Calculated properties

Compound  System  Theory  Remark  Initial-state In 1s core-level shift (CLS) from the mean In binding energy in the defect-free film [eV]  Initial-state chemical shift of the In 1s XPS binding energy from the same atom's defect-free value [eV]
am-InGaZnO4  In atom (bonded to 6 O; 3.71 Å from the defect) at interstitial H (charge +1; as a hydroxyl; nearest metals Ga at 2.6 Å, In at 2.6 Å, Zn at 2.6 Å, Zn at 2.9 Å and Ga at 3.2 Å)  r2SCAN  not checked against measurements; a learned potential made the glass; includes a lasting rearrangement of the glass; without the cell's charged background, about 0.2 eV higher per unit of positive charge; with the core hole its sign may differ  -0.26  0.06